Calculated properties

Sr6Nb4O15 in C2/c | r²SCAN | density: 5.46 g/cm3 | cohesive energy: 6.28 eV/atom | DOS at EF: 0.146 per eV per atom
Sr2ZrSe4 in P2_1/m | r²SCAN | mean atomic volume: 28.6 Å3/atom
Hf3ZrCrFeAl6 in P3m1, double counting: fixed, bands: pbesol, kelvin: 600 | PBEsol+DMFT at 600 K with a fixed double counting, paramagnetic | DMFT spectral gap in the paramagnetic state: 0.0 eV | mass enhancement m*/m from DFT+DMFT: 2.24 | Sommerfeld coefficient γ per formula unit from DMFT: 44.8 mJ/(mol K²) | long-lived local magnetic moment (DMFT): 1.90 μ_B | instantaneous local moment (DFT+DMFT): 2.76 μ_B
SrNi4Si in P4_2/mnm | r²SCAN | net magnetization: 0.00 μB/atom
(001) Mn2MoO5 surface in I4_1/amd | r2SCAN+U | surface energy: 0.36 J m⁻²
Cd(OH)Cl in P3m1 | HSE06 | calculated Eg: 3.95 eV
(101) NbFeGe surface in Pnma | r²SCAN | surface energy: 2.28 J m⁻²
SrO2 in I4/mmm, (001) surface | r²SCAN | surface energy: 0.32 J m⁻²
Bi2NiO5 in P-1 | r2SCAN+U+rVV10 | mean atomic volume: 12.7 Å3/atom
Y2PtSe4 in P2_1/c | r2SCAN+rVV10 | density: 7.20 g/cm3 | energy relative to competing phases: 55 meV/atom | cohesive energy: 5.28 eV/atom
Ti2AsF in Cmmm | r2SCAN+U | density: 4.73 g/cm3 | DOS at EF: 0.179 per eV per atom
Na2NbSbO6 in R3 | r²SCAN | G: 41 GPa | elastic modulus (E): 106 GPa
Bi2IrVTe6 in Pc | r2SCAN+rVV10 | mean atomic volume: 28.9 Å3/atom
Li4C3 in C2/m | r²SCAN | heat of formation: -0.10 eV/atom
RaFe2O3(OH)2·9H2O in P-1 | r2SCAN+U+rVV10 | G: 14 GPa | elastic modulus (E): 35 GPa
NaCd2InS4 in R32 | r2SCAN+rVV10 | G: 5 GPa | elastic modulus (E): 13 GPa